formula & space group & system & functional & remark & result \\
\hline
tetragonal IrPt (100) & P4/nmm & 5.5 Å film & vdW-DF & - & density of states within about 0.2 eV of the Fermi energy 1.112 states/eV per atom \\
tetragonal La$_{4}$YSe$_{5}$ (001) & I4/m & 11.9 Å film & DFT-HSE06 & doubtful & density of states within about 0.2 eV of the Fermi energy 0.460 states/eV per atom \\
hexagonal LaRhGe (11-20) & P6$_{3}$/mmc & 4.2 Å film & DFT-PBEsol & - & density of states within about 0.2 eV of the Fermi energy 0.806 states/eV per atom \\
hexagonal Sc$_{3}$ZnGa$_{3}$Ge$_{2}$ (10-10) & P-62m & 5.9 Å film & DFT-PBEsol & - & density of states within about 0.2 eV of the Fermi energy 0.404 states/eV per atom \\
VGaO$_{2}$ & - & (11-20) surface slab, about 8 Å thick (on the ordered crystal's own axes), with Al for the outermost Ga & DFT-r2SCAN & - & density of states within about 0.2 eV of the Fermi energy 0.200 states/eV per atom \\
hexagonal SrCuGe (11-20) & P6$_{3}$/mmc & 8.3 Å film & r2SCAN+SOC & - & density of states within about 0.2 eV of the Fermi energy 0.871 states/eV per atom \\
TiW & Cmme & (010) surface, 4.5 Å film & DFT-r2SCAN & - & density of states within about 0.2 eV of the Fermi energy 1.681 states/eV per atom \\
L12 TbTl$_{3}$ (111) & - & 5.4 Å film & DFT-PBEsol & not the ground state; doubtful: the average over energy may be far from the value at the Fermi level itself, and can even change the other way & density of states within about 0.2 eV of the Fermi energy 2.372 states/eV per atom \\
tetragonal Sc$_{5}$Co$_{4}$Pd (101) & P4/mmm & 9.1 Å film & DFT-PBEsol & - & density of states within about 0.2 eV of the Fermi energy 0.817 states/eV per atom \\
trigonal PdCuSn$_{2}$ (11-20) & P-3m1 & 4.1 Å film & r2SCAN+SOC & doubtful & density of states within about 0.2 eV of the Fermi energy 0.416 states/eV per atom \\
tetragonal La$_{2}$InGa (110) & P4/mmm & 10.7 Å film & DFT-PBEsol & - & density of states within about 0.2 eV of the Fermi energy 0.883 states/eV per atom \\
trigonal Hf$_{2}$Ni$_{4}$ZnAl & P-3m1 & - & DFT (LDA) & - & density of states within about 0.2 eV of the Fermi energy 0.649 states/eV per atom \\
tetragonal CaRu$_{2}$C$_{2}$ (100) & I4/mmm & 5.7 Å film & r2SCAN+SOC & - & density of states within about 0.2 eV of the Fermi energy 0.465 states/eV per atom \\
trigonal VCo$_{2}$NiSi$_{5}$ (11-20) & P3m1 & 5.6 Å film & DFT-r2SCAN & doubtful: the cells may differ in a second way, such as a distortion that only some of them made, so their differences needn't come from the stated change & density of states within about 0.2 eV of the Fermi energy 0.587 states/eV per atom \\
tetragonal Pt$_{8}$Ni & I4/mmm & - & DFT-r2SCAN & - & density of states within about 0.2 eV of the Fermi energy 1.322 states/eV per atom; spin polarisation of the electronic states near the Fermi level -33.97 %; max. atomic spin moment m$_{s}$ 1.137 Bohr magnetons \\
cubic CmAs (001) & Fm-3m & 11.6 Å film & DFT-HSE06 & - & density of states within about 0.2 eV of the Fermi energy 0.065 states/eV per atom; spin polarisation of the electronic states near the Fermi level 87.26 %; max. atomic spin moment m$_{s}$ 6.813 Bohr magnetons \\
SrMgZn & - & (001) surface slab, about 8 Å thick (on the ordered crystal's own axes) & LDA+U & - & density of states within about 0.2 eV of the Fermi energy 0.751 states/eV per atom \\
monoclinic Nb$_{2}$Te$_{3}$ (100) & C2/m & 6.2 Å film & DFT (LDA) & - & density of states within about 0.2 eV of the Fermi energy 0.550 states/eV per atom \\
rhombohedral La$_{2}$CoRhO$_{6}$ (11-20) & R-3 & 8.4 Å film & DFT-PBEsol & - & density of states within about 0.2 eV of the Fermi energy 0.517 states/eV per atom; spin polarisation of the electronic states near the Fermi level -77.03 %; max. atomic spin moment m$_{s}$ 2.198 Bohr magnetons \\
monoclinic Fe$_{2}$Pd$_{8}$Al (100) & C2/m & 6.6 Å film & DFT-r2SCAN & - & density of states within about 0.2 eV of the Fermi energy 0.575 states/eV per atom; spin polarisation of the electronic states near the Fermi level -36.20 %; max. atomic spin moment m$_{s}$ 3.583 Bohr magnetons \\
trigonal IrRhPd (10-10) & P-3m1 & 9.4 Å film & r2SCAN+SOC & - & density of states within about 0.2 eV of the Fermi energy 1.371 states/eV per atom \\
hexagonal Mg$_{2}$PtAl & P6$_{3}$/mmc & - & HSE12 & - & density of states within about 0.2 eV of the Fermi energy 0.231 states/eV per atom \\
monoclinic Ca$_{2}$Pd$_{2}$Bi & C2/c & - & vdW-DF3-opt1 & - & density of states within about 0.2 eV of the Fermi energy 0.466 states/eV per atom \\
La3Ni7Cu2 & C2/m & (100) surface, 4.1 Å film & r2SCAN+rVV10 & doubtful: the average over energy may be far from the value at the Fermi level itself, and can even change the other way & density of states within about 0.2 eV of the Fermi energy 0.779 states/eV per atom \\